Computed values

When a Zn atom (bonded to 5 O; to 4 O without the defect; 3.25 Å from the defect) at an O vacancy holding two H (charge +2; as one H on metal and a hydroxyl; the missing O was bonded to 1 In, 1 Ga and 2 Zn; nearest metals In at 1.8 Å, Zn at 2.0 Å, Zn at 2.2 Å, Ga at 2.4 Å and Zn at 3.6 Å) in amorphous phase of In-Ga-Zn-O with 2:1:1 cation stoichiometry is calculated with HSE06 on r2SCAN geometries (remark: such values missed their lab check; a learned potential made the glass; the sign means little, as η is near 1), the ⁶⁷Zn NMR quadrupolar coupling parameter C_Q is -27.9 MHz.
When a Zn atom (bonded to 5 O at 2.00 to 2.29 Å) in amorphous InGaZnO4 (defect-free, quenched sample 6) is calculated with r²SCAN (remark: such values missed their lab check; a learned potential made the glass), the ⁶⁷Zn NMR quadrupolar coupling parameter C_Q is 9.8 MHz and the quadrupolar asymmetry is 0.74.
We ran LAK on r2SCAN geometries on a Zn atom (bonded to 4 O; 3.15 Å from the defect) at an O vacancy holding one H (charge -1; as H on metal; the missing O was bonded to 1 In and 2 Zn; nearest metals Zn at 1.8 Å, In at 2.1 Å, Zn at 2.8 Å, Zn at 2.8 Å and Zn at 3.0 Å) in amorphous phase of In-Ga-Zn-O with 1:3:6 cation stoichiometry (remark: such values missed their lab check; a learned potential made the glass; it may ionize in a larger cell; metals trap two of the electrons, and in HSE06 such forms are almost never as stable as charge +1) and found that its ⁶⁷Zn NMR quadrupolar coupling parameter C_Q is 22.5 MHz.
We ran HSE06 on r2SCAN geometries on a Zn atom (bonded to 4 O; 3.71 Å from the defect) at interstitial H (charge -1; as a hydroxyl; nearest metals Ga at 2.5 Å, Ga at 2.6 Å, Ga at 2.9 Å, Ga at 3.0 Å and Zn at 3.2 Å) in amorphous phase of In-Ga-Zn-O with 1:2:1 cation stoichiometry (remark: such values missed their lab check; a learned potential made the glass; metals trap two of the electrons, and in HSE06 such forms are almost never as stable as charge +1) and found that its ⁶⁷Zn NMR quadrupolar coupling parameter C_Q is 16.7 MHz.
When a Zn atom (bonded to 4 O; 3.50 Å from the defect) at an O vacancy (charge 0; the missing O was bonded to 2 In and 2 Zn; nearest metals Zn at 1.6 Å, Zn at 1.8 Å, In at 1.9 Å, In at 2.8 Å and Zn at 2.9 Å) in amorphous In-Zn oxide (In:Zn = 1:3) is calculated with HSE06 on r2SCAN geometries (remark: such values missed their lab check; a learned potential made the glass), the ⁶⁷Zn NMR quadrupolar coupling parameter C_Q is 23.0 MHz.
We ran r²SCAN on a Zn atom (with a share of the trapped electrons; neighbours O at 1.95, 1.98 and 1.98 Å; nearest metal Zn at 2.59 Å; 2.32 Å from the defect) at interstitial H (charge -1; as a hydroxyl; nearest metals Zn at 2.3 Å, Zn at 2.4 Å, Ga at 2.6 Å, Ga at 2.6 Å and Ga at 2.9 Å) in amorphous ternary oxide containing gallium and zinc in a mole ratio of 1 to 2 (remark: such values missed their lab check; a learned potential made the glass; metals trap two of the electrons, and in HSE06 such forms are almost never as stable as charge +1) and found that its ⁶⁷Zn NMR quadrupolar coupling parameter C_Q is 18.1 MHz and its quadrupolar asymmetry is 0.56.
We ran LAK on r2SCAN geometries on a Zn atom (bonded to 4 O; 3.29 Å from the defect) at interstitial H (charge +1; as a hydroxyl; nearest metals Zn at 2.3 Å, In at 2.6 Å, In at 2.8 Å, Ga at 2.8 Å and Zn at 3.3 Å) in amorphous phase of In-Ga-Zn-O with 1:1:2 cation stoichiometry (remark: such values missed their lab check; a learned potential made the glass) and found that its ⁶⁷Zn NMR quadrupolar coupling parameter C_Q is 20.9 MHz.
When a Zn atom (bonded to 5 O; to 4 O without the defect; 3.02 Å from the defect) at an O vacancy (charge 0; the missing O was bonded to 4 Zn; nearest metals Zn at 1.7 Å, Zn at 1.9 Å, Zn at 1.9 Å, Zn at 3.0 Å and In at 3.4 Å) in amorphous phase of In-Ga-Zn-O with 1:1:4 cation stoichiometry is calculated with r²SCAN (remark: such values missed their lab check; a learned potential made the glass), the ⁶⁷Zn NMR quadrupolar coupling parameter C_Q is 38.5 MHz and the quadrupolar asymmetry is 0.29.
When a Zn atom (bonded to 5 O; 3.93 Å from the defect) at an O vacancy (charge 0; the missing O was bonded to 3 Ga; nearest metals Ga at 1.6 Å, Ga at 1.7 Å, Ga at 2.4 Å, Ga at 2.8 Å and Ga at 3.2 Å) in amorphous phase of In-Ga-Zn-O with 1:4:1 cation stoichiometry is calculated with HSE06 on r2SCAN geometries (remark: such values missed their lab check; a learned potential made the glass), the ⁶⁷Zn NMR quadrupolar coupling parameter C_Q is -7.2 MHz.
We ran LAK on r2SCAN geometries on a Zn atom (bonded to 4 O; 2.46 Å from the defect) at interstitial H (charge +1; as a hydroxyl; nearest metals Zn at 2.3 Å, Zn at 2.5 Å, Zn at 2.5 Å, In at 2.6 Å and In at 2.7 Å) in amorphous In-Ga-Zn oxide (In:Ga:Zn = 3:1:2) (remark: such values missed their lab check; a learned potential made the glass) and found that its ⁶⁷Zn NMR quadrupolar coupling parameter C_Q is 17.3 MHz.
When a Zn atom (bonded to 4 O; to 5 O without the defect; 2.26 Å from the defect) at an O vacancy holding one H (charge +1; as H on metal; the missing O was bonded to 1 Ga and 3 Zn; nearest metals Ga at 1.7 Å, Zn at 2.1 Å, Zn at 2.1 Å, Zn at 2.3 Å and Ga at 3.0 Å) in amorphous phase of In-Ga-Zn-O with 1:3:2 cation stoichiometry is calculated with HSE06 on r2SCAN geometries (remark: such values missed their lab check; a learned potential made the glass), the ⁶⁷Zn NMR quadrupolar coupling parameter C_Q is -37.4 MHz.
We ran r²SCAN on a Zn atom (bonded to 4 O; 3.81 Å from the defect) at interstitial H (charge +1; as a hydroxyl; nearest metals Zn at 2.3 Å, Zn at 2.6 Å, In at 2.6 Å, In at 2.6 Å and Ga at 2.8 Å) in amorphous In-Ga-Zn oxide (In:Ga:Zn = 5:1:3) (remark: such values missed their lab check; a learned potential made the glass) and found that its ⁶⁷Zn NMR quadrupolar coupling parameter C_Q is -17.7 MHz and its quadrupolar asymmetry is 0.41.
We ran LAK on r2SCAN geometries on a Zn atom (bonded to 4 O; to 5 O without the defect; 2.61 Å from the defect) at interstitial H (charge -1; as a hydroxyl; nearest metals Ga at 2.2 Å, Ga at 2.4 Å, Zn at 2.4 Å, Zn at 2.6 Å and Zn at 2.7 Å) in amorphous ternary oxide containing gallium and zinc in a mole ratio of 1 to 1 (remark: such values missed their lab check; a learned potential made the glass; metals trap two of the electrons, and in HSE06 such forms are almost never as stable as charge +1; includes a lasting rearrangement of the glass) and found that its ⁶⁷Zn NMR quadrupolar coupling parameter C_Q is 15.7 MHz.
When a Zn atom (bonded to 4 O; 3.50 Å from the defect) at an O vacancy holding one H (charge +1; as H on metal; the missing O was bonded to 1 In and 3 Zn; nearest metals Zn at 1.9 Å, Zn at 2.0 Å, In at 2.4 Å, Zn at 2.8 Å and Zn at 3.1 Å) in amorphous ternary oxide containing indium and zinc in a mole ratio of 1 to 5 is calculated with LAK on r2SCAN geometries (remark: such values missed their lab check; a learned potential made the glass), the ⁶⁷Zn NMR quadrupolar coupling parameter C_Q is 14.2 MHz.
We ran HSE06 on r2SCAN geometries on a Zn atom (bonded to 5 O; 2.98 Å from the defect) at interstitial H (charge -1; as H on metal; nearest metals In at 1.9 Å, Zn at 1.9 Å, Zn at 3.0 Å, In at 3.1 Å and In at 3.3 Å) in amorphous In-Ga-Zn oxide (In:Ga:Zn = 5:1:6) (remark: such values missed their lab check; a learned potential made the glass; usually not the lowest form at this charge; the sign means little, as η is near 1) and found that its ⁶⁷Zn NMR quadrupolar coupling parameter C_Q is -19.7 MHz.
We ran r2SCAN with semicore states on a Zn atom (bonded to 5 O at 1.94 to 2.20 Å) in amorphous phase of In-Ga-Zn-O with 4:2:3 cation stoichiometry (defect-free quenched configuration #5) (remark: such values missed their lab check; a learned potential made the glass) and found that its ⁶⁷Zn NMR quadrupolar coupling parameter C_Q is -21.6 MHz.